Q: What does HSE06 give for ordered Zr$_{0.25}$Ti$_{0.75}$O$_{2}$ [#21]?
A: The clamped-ion dielectric permittivity ε(∞) is 4.89, the frequency of the softest optical mode at the Brillouin-zone center is 53 cm⁻¹ and the maximum phonon frequency ω$_{max}$ at Γ (with NAC) is 872 cm⁻¹.

Task: estimate the phonons at Γ and the response to a field (r2SCAN) result for half-Heusler TaCoSn (temperature: 300, bands: hse06, carriers: holes, doping: 19).
Answer: low-frequency dielectric constant used as input to AMSET 29.5 and effective polar optical phonon energy ħω_po 38 meV

Q: What does r2SCAN+rVV10 give for Sb$_{3}$AsO$_{6}$ (02$\bar{2}$1) [#166]?
A: The surface formation energy is 0.26 J/m2.

Task: estimate the r2SCAN result for HgAs2 [P21/c].
Answer: magnetic moment per atom 0.00 μB/atom

Task: estimate the r2SCAN result for SrCu$_{2}$Si [#166].
Answer: bulk modulus B 70 GPa

Task: estimate the r2SCAN result for CaCdO$_{2}$ [#123].
Answer: average volume per atom 13.3 Å³/atom

Q: What does r2SCAN give for CaYMgSi$_{2}$ [#62]?
A: The shear modulus is 53 GPa and the E is 125 GPa.

Task: estimate the Boltzmann equation in PET-MAD, on a structure that the potential relaxed and DFT didn't result for RbCu3O2 [P-3m1] (temperature: 300).
Answer: Tr(κ$_{L}$)/3 at 300 K (BTE, ML interatomic potential) 1.16 W/mK, BTE-calculated κ$_{latt}$ in the direction of easiest heat flow at 300 K (ML interatomic potential) 1.46 W/mK, Boltzmann-transport lattice thermal conductivity κ$_{l}$ along the poorest-conducting direction at 300 K from a machine-learned force field 0.54 W/mK, ratio of largest to smallest principal lattice thermal conductivity at 300 K from the phonon Boltzmann equation with a machine-learnt potential 2.68, average isotopically pure lattice thermal conductivity at 300 K (BTE, machine-learning potential) 1.17 W/mK and mean frequency-normalised phonon linewidth at 300 K from MLIP-based Boltzmann transport 6.65 %

Task: estimate the r2SCAN result for HgGa$_{2}$SiAs$_{4}$ [#121].
Answer: formation energy -0.24 eV/atom

Task: estimate the r2SCAN+rVV10 result for MgBe$_{4}$S$_{5}$ (130) [#82].
Answer: surface formation energy 0.91 J/m2

Q: What does r2SCAN give for Ba$_{5}$Hg$_{2}$C [#139] (remark: the magnetic order is undecided)?
A: The magnetic moment per atom is 0.00 μB/atom.

Task: estimate the r2SCAN+rVV10 result for the (102) surface of defect chalcopyrite CdAl2Te4 [I-4].
Answer: surface formation energy 0.55 J/m2

Task: estimate the the Bethe-Salpeter equation (on r2SCAN's bands) result for Na$_{6}$PdGe$_{2}$S$_{8}$ [#2].
Answer: BSE-calculated electron–hole binding energy of the lowest-lying spin-singlet exciton 1.243 eV, splitting between the lowest singlet and the first non-dark singlet 823 meV and E(S$_{1}$) − E(T$_{1}$) 410.1 meV

Task: estimate the r2SCAN result for LuBi$_{3}$O$_{6}$ (101) [#14].
Answer: ionization potential 4.65 eV

Q: What does HSE06 give for YAuO2 [R-3m]?
A: The calculated minimum direct band gap is 3.61 eV.

Task: estimate the r2SCAN result for LiSc2HfO2N2 [Pmmm].
Answer: lowest plasma energy ħω_p over all polarisations 4.45 eV, second-largest principal plasma energy ħω_p as a fraction of the largest 0.97, solar absorptivity of a planar surface 46 %, daylight transmittance at a film thickness of 10 nm 92 %, −Re(ε)/Im(ε) at a wavelength of 633 nm 0.41 and reflectance R at λ = 633 nm 32 %

Task: estimate the r2SCAN+rVV10 result for CaAg$_{2}$Te$_{2}$ [#164].
Answer: magnetic moment per atom 0.00 μB/atom

Task: estimate the HSE06 result for KYCu$_{2}$B$_{2}$S$_{6}$ [#147].
Answer: calculated minimum direct band gap 2.98 eV and ρ$_{calc}$ 2.79 g/cm^3

Q: What does r2SCAN give for VO(SO$_{4}$) [#14]?
A: The bulk modulus B is 52 GPa.

Task: estimate the HSE06 result for CsDyZnTe$_{3}$ [#63] (remark: 4f levels left out).
Answer: calculated E$_{g}$ 2.06 eV
Experimentally, it has a band gap of 2.12 eV (orthorhombic, approximate).

Q: What does r2SCAN+rVV10 give for ordered TaSb$_{0.5}$As$_{0.5}$ [#187]?
A: The ρ$_{calc}$ is 12.25 g/cm^3, the signed distance to the hull of all other phases (positive above) is 125 meV atom⁻¹, the cohesive energy of the solid is 5.95 eV/atom and the DOS at E$_{F}$ is 0.16 per eV per atom.

Task: estimate the r2SCAN result for Sc$_{2}$HfTaOs$_{4}$ [#123].
Answer: ρ$_{calc}$ 15.34 g/cm^3, signed distance to the hull of all other phases (positive above) -8 meV atom⁻¹, cohesive energy of the solid 7.48 eV/atom and DOS at E$_{F}$ 0.26 per eV per atom

Q: What does r2SCAN give for X2 phase Y$_{2}$SiO$_{5}$?
A: The bulk modulus B is 99 GPa.
When Y2SiO5 (C2/c) is measured, the bulk modulus is 108 GPa (X2, ceramic).

Q: What does r2SCAN+rVV10 give for Ag2TeS [Cmc21]?
A: The average volume per atom is 24.2 Å³/atom.